{"formula": "freestanding ZrO2 membrane with (-111) faces and 6 cation layers, derived from the monoclinic P21/c polymorph", "case": "with 2 H2O taken up on each face, doped with 1 La for Zr and 1 interstitial H per 44 Å² cell, dopants in the second cation layer", "xc": "r²SCAN+rVV10", "remark": "this method missed its lab check", "segregation energy from the film's middle (negative if favorable) [eV per La]": -0.055}
{"formula": "freestanding rutile-type TiO2 (P42/mnm) nanosheet with (110) faces and a thickness of 6 cation layers", "case": "unpassivated slab, 2×1 in-plane supercell, 1 La in place of Ti and 1 H interstitial per 38 Å², dopants in the outermost cation plane", "xc": "PBEsol on r²SCAN+rVV10 geometries", "remark": "the same calculation in r2SCAN+rVV10 missed its lab check", "segregation energy from the film's middle (negative if favorable) [eV per La]": -1.518}
{"formula": "freestanding HfO2 membrane with (111) faces and 6 cation layers, derived from the monoclinic P21/c polymorph", "case": "2 Hf of the outermost cation layer replaced by La, with 1 O vacancy, per 49 Å² cell, no adsorbates", "xc": "PBEsol on r²SCAN+rVV10 geometries", "remark": "the same calculation in r2SCAN+rVV10 missed its lab check", "segregation energy from the film's middle (negative if favorable) [eV per La]": -1.584}
{"formula": "freestanding Hf0.5Zr0.5O2 membrane with (111) faces and 6 cation layers, derived from the monoclinic P21/c polymorph", "case": "Hf and Zr in alternate planes, bare, doped with 1 La for Hf and 1 interstitial H per 49 Å² cell, dopants in the second cation layer", "xc": "PBEsol on r²SCAN+rVV10 geometries", "remark": "the same calculation in r2SCAN+rVV10 missed its lab check", "segregation energy from the film's middle (negative if favorable) [eV per La]": -0.891}